Calculated properties

According to SevenNet-l3i5 (machine-learned potential), Pb2ZrNbO6 (P4/mmm, #123) (under uniaxial strain of +3% in the [110] direction, other dimensions fixed) has an energy relative to the unstrained cell of 8.960 meV/atom and a uniaxial stress, positive in tension of 6.478 GPa.

At the MACE-MPA-0 (machine-learned potential) level, YNbO4 (P21) (+2.25% uniaxial strain along [001]) shows an energy relative to the unstrained cell of 3.902 meV/atom and a uniaxial stress, positive in tension of 4.454 GPa.

At the r2SCAN meta-GGA level, Zn5S3SeTe (Imm2, #44) (-1% (001) biaxial strain) shows an energy relative to the unstrained cell of 1.274 meV/atom and a mean in-plane stress, positive in tension of -0.807 GPa.

At the PBE+D3(BJ) level, In3PAsSb (Cm, #8) (+2.25% (001) biaxial strain) shows an energy relative to the unstrained cell of 7.390 meV/atom and a mean in-plane stress, positive in tension of 1.766 GPa.

At the PET-OMAD-S (machine-learned potential) level, ScInAlN3 (P3m1, #156) (+1% equibiaxial strain in (0001), other strain components zero) shows an energy relative to the unstrained cell of 3.382 meV/atom and a mean in-plane stress, positive in tension of 4.956 GPa.

At the DFT (PBE) level, YSc2AlN4 (C2/m) (-1% biaxial strain in the (100) plane) shows an energy relative to the unstrained cell of 3.259 meV/atom and a mean in-plane stress, positive in tension of -4.356 GPa.

At the PET-OMAD-S+D3(BJ) (machine-learned potential) level, 4H-SiC (P63mc) (+1.5% biaxial strain in the (0001) plane) shows an energy relative to the unstrained cell of 8.226 meV/atom and a mean in-plane stress, positive in tension of 8.376 GPa.

According to SevenNet-l3i5 (machine-learned potential), Ti2TaNi2PdGe3 (Amm2, #38) (+1.5% (001) biaxial strain) has an energy relative to the unstrained cell of 4.777 meV/atom and a mean in-plane stress, positive in tension of 3.389 GPa.

At the rigid-ion Morse (force field) level, MgZnO2 (P-4m2, #115) (+2.4% equibiaxial strain in (100), other strain components zero) shows an energy relative to the unstrained cell of 12.33 meV/atom and a mean in-plane stress, positive in tension of 6.573 GPa.

According to SevenNet-0 (machine-learned potential), GdVO4 (I41/amd) (+2% biaxial strain in the (001) plane) has an energy relative to the unstrained cell of 6.519 meV/atom and a mean in-plane stress, positive in tension of 3.499 GPa.

According to DFT (PBE), δ-tungsten mononitride (P-6m2, #187) (under uniaxial strain of +3.6% in the [1-100] direction) (remark: doubtful) has an energy relative to the unstrained cell of 20.39 meV/atom.

At the Stillinger-Weber (force field) level, Cd2HgS3 (P3m1) (+2% biaxial strain in the (0001) plane, other dimensions held) shows an energy relative to the unstrained cell of 9.213 meV/atom and a mean in-plane stress, positive in tension of 2.860 GPa.

At the PET-OMat-S (machine-learned potential) level, Mg2Zn3O5 (R3m) (+1.6% biaxial strain in the (0001) plane) shows an energy relative to the unstrained cell of 4.606 meV/atom and a mean in-plane stress, positive in tension of 3.689 GPa.

According to PBE+D3(BJ), NbW3Se8 (Pmm2, #25) (-2% (010) biaxial strain) has an energy relative to the unstrained cell of 11.93 meV/atom and a mean in-plane stress, positive in tension of -4.832 GPa.

According to PET-MAD-S 1.6 (machine-learned potential), a nanosheet of SnSb2Te4 (uniaxially strained in-plane by +6%, normal to a shortest lattice vector) has an energy relative to the unstrained cell of 13.20 meV/atom and a uniaxial stress, positive in tension of 3.004 N/m.

At the DFT (PBE) level, thallium hexachlorostannate (Fm-3m, #225) (-0.8% (110) biaxial strain) shows an energy relative to the unstrained cell of 0.267 meV/atom and a mean in-plane stress, positive in tension of -0.177 GPa.

At the Stillinger-Weber (force field) level, Zn4Se3Te (Cm, #8) (under uniaxial strain of +2% in the [010] direction) shows an energy relative to the unstrained cell of 2.975 meV/atom and a uniaxial stress, positive in tension of 1.979 GPa.

According to rev-vdW-DF2, famatinite-type Ga3AlAs4 (+1.5% (100) biaxial strain) has an energy relative to the unstrained cell of 3.107 meV/atom and a mean in-plane stress, positive in tension of 1.478 GPa.

According to PBEsol+D3, trigonal selenium (P3221, #154) (-1.6% (0001) biaxial strain) has an energy relative to the unstrained cell of 1.432 meV/atom and a mean in-plane stress, positive in tension of -0.997 GPa.

At the DFT (PBEsol) level, Pt2AgZn (Pmmm, #47) (+2% (100) biaxial strain) (remark: doubtful) shows an energy relative to the unstrained cell of 10.39 meV/atom.

At the PW91 level, hafnium nitride (P63/mmc, #194) (-1% (0001) biaxial strain) (remark: doubtful: it includes the strain energy of another functional's geometry) shows an energy relative to the unstrained cell of 12.81 meV/atom.

At the DFT (PBE) level, TlInBi2F8 (Cm, #8) (under uniaxial strain of +1% in the [100] direction) shows an energy relative to the unstrained cell of 0.119 meV/atom and a uniaxial stress, positive in tension of 0.334 GPa.

According to SevenNet-0+D3(BJ) (machine-learned potential), Sc4AlN5 (R-3m, #166) (sheared by +1.2% between the [11-20] and [1-100] axes) has an energy relative to the unstrained cell of 0.514 meV/atom and a shear stress of 1.301 GPa.

According to DFT-LDA, K5AgS3 (P-62m, #189) (-1.5% (0001) biaxial strain) has an energy relative to the unstrained cell of 3.347 meV/atom and a mean in-plane stress, positive in tension of -1.263 GPa.